Calculated properties

peroxo species hosting self-trapped holes (charge state +2) in amorphous InGaZnO4 from a 270 K/ps quench, on atoms within a few Å of an O site at the top of the valence band, originally bonded to Zn at 1.95 Å, In at 2.10 Å, Ga at 2.12 Å, Ga at 2.13 Å / DFT (r2SCAN) (remark: a learned potential made the glass; not checked against measurements, and a related check on crystals missed; a single hole may be bound too weakly; one site in one model; includes a lasting rearrangement of the glass; the holes would rather be in the valence band) / charge-state transition level (2+/+) under the CBM 1.79 eV / charge-state transition level (2+/+) referenced to the VBM -0.46 eV